We ran DFT-r2SCAN on BaPdZn6 [#123] and found that its minimum palladium–zinc bond distance d_min is 2.58 Å, its distance between nearest zinc atoms is 2.60 Å and its minimum barium–zinc bond distance d_min is 3.43 Å.
We ran DFT-r2SCAN on Cu2Cr3HfSe8 [#166] and found that its orbital-resolved DOS at EF for Cu 3d (eV⁻¹ per Cu atom) is 0.40, its orbital-resolved DOS at EF for Cr 3d (eV⁻¹ per Cr atom) is 0.19, its orbital-resolved DOS at EF for Hf 5d (eV⁻¹ per Hf atom) is 0.098 and its orbital-resolved DOS at EF for Se 4p (eV⁻¹ per Se atom) is 0.34.